DFT results

We ran PBEsol (partly with r2SCAN force constants) + T-matrix on Si at an interstitial site in cubic gallium arsenide (q = +2) (remark: not checked against measurements; the defect's scattering is probably a little low; a charged defect's resonance can depend on the cell's size; from a small supercell, whose images affect the defect strongly) and found that its lowest resonant phonon-scattering frequency (sharp or broad, from the scattering phase shifts) is 3.1 THz.
We ran RPBE//rev-vdW-DF2 on the reaction AlH2(CH3)* → AlH(CH3)* + H* on Al/Ru-terminated RuAl(110) (remark: this method puts whole depositions too far uphill; a bond is so stretched that an adsorbate may be little more than its pieces) and found that its reaction energy (each species adsorbed separately) is 0.05 eV.
When tetragonal (P42/nmc) Hf0.5Zr0.5O2 with Y on 3.12% of the cation sites and P on 3.12% of the cation sites (stress-free, one quasi-random Hf15Zr15YPO64 cell) is calculated with r2SCAN+rVV10, the effective coordination number of P is 4.0, the mean bond length of P is 1.564 Å, the effective coordination number of O is 3.2 and the mean bond length of O is 2.106 Å.
We ran HSE06-D3//r2SCAN+rVV10 on SiBr4 on clean monoclinic HfO2(-111) (coverage 0.76 per nm², reacted: split into SiBr3 (on Hf and O) and Br (on Hf), 1 Br-Si bond opened) (remark: not checked against measurements; other products may be lower) and found that its reactive adsorption energy from the gas (negative if exothermic) is -3.47 eV.